| formula | system | method | remark | result |
|---|---|---|---|---|
| amorphous ternary oxide containing indium and gallium in a mole ratio of 2 to 1 | Ga atom (bonded to 5 O; 3.95 Å from the defect) at interstitial H (charge -1; as H on metal; nearest metals In at 1.8 Å, In at 2.0 Å, In at 3.0 Å, In at 3.4 Å and Ga at 3.5 Å) | r2SCAN | not checked against measurements; a learned potential made the glass; usually not the lowest form at this charge; includes a lasting rearrangement of the glass; without the cell's charged background, about 0.2 eV higher per unit of positive charge; with the core hole its sign may differ | initial-state contribution to the Ga 1s binding energy shift from the average over Ga atoms in the defect-free film -0.25 eV; initial-state Ga 1s core-level binding energy shift relative to the same atom in the defect-free structure -0.11 eV |
| AlN in the flat-layer P6_3/mmc-type hexagonal structure (planarity imposed), with Zn on 16.7% and Zr on 16.7% of cation sites | clamped to the wurtzite phase's (0001) plane at +2% biaxial strain, one quasi-random Al32Zn8Zr8N48 cell | r2SCAN+rVV10 | - | mean q_B(Al) 2.52 e; mean q_B(Zn) 1.12 e; mean q_B(Zr) 2.29 e; mean q_B(N) -2.25 e |
| amorphous 2:1:1 indium-gallium-zinc oxide | Ga atom (bonded to 5 O at 1.88 to 2.10 Å) (the lower in coupling of 2 such), defect-free, quenched sample 8 | r2SCAN with semicore states | such values missed their lab check; a learned potential made the glass | C_Q(⁷¹Ga) -20.2 MHz |
| amorphous GeSe2 | one Xe atom, at one cell's bottleneck, centred 2.04 Å from the nearest atom of the undisturbed glass, closest contact Xe to Se 3.29 Å | r2SCAN+rVV10 | a learned potential made the glass; the top is approximate, as no saddle converged | diffusion jump length λ 9.4 angstrom; maximum net displacement of a glass atom in the jump over the barrier 1.2 angstrom; single-jump E_a from the less stable side (coarser settings) 1.17 eV; ΔE‡ for that one hop from the deeper to the shallower site (coarser settings) 1.34 eV |
| tetragonal GeO2 | silver hopping between interstitial positions, path: the lowest for long-range travel along one line, charge +2 | HSE06 | the supercell may bias an open shell's anisotropy; not checked against measurements | strain derivative of the migration barrier for biaxial strain in the (001) plane (tensile positive) -15 meV/%; slope of the hopping barrier versus tensile strain for uniaxial loading along [100] -4 meV/% |
| SiO2 on Si0.75Ge0.25(001) strained to Si | Si dangling bond (backed by two Si and one Ge, a model of the Pb1 centre) near the interface, 1.0 Å into the Si0.75Ge0.25 from interface 1, total charge 0, reaction: Si-H + NH3 → Si-NH2 + H2 | RPBE | one path at one site in one model; the bonds that change differ from those named; an end point may not be fully relaxed; not checked against measurements | activation energy of the forward reaction 1.95 eV; activation energy for the reverse reaction, E_a,r 1.68 eV; total-energy change from initial to final state 0.27 eV |
| Tm-doped polar orthorhombic Hf0.5Zr0.5O2 (Pca2₁) with Tm on 6.25% of cation sites and charge-compensating vacancies on 1.56% of O sites | stress-free, one quasi-random Hf15Zr15Tm2O63 cell, uniform polarization reversal with oxygen crossing the cation planes, through Pbcm | r2SCAN+rVV10 | this method missed its lab check; real films switch at far lower fields | intrinsic coercive field from the maximum slope of the switching path, forward 17.6 MV/cm; intrinsic coercive field for backward switching, from the steepest slope of the energy path 15.8 MV/cm |
| dissociation step cyclo[CH(O)CHCHCHCHCH]_ads → C6H6_ads + O_ads on the W(110) slab | - | optB88-vdW//rev-vdW-DF2 | the same calculation in rev-vdW-DF2 missed its lab check | reaction barrier measured from the adsorbed reactant 0.19 eV |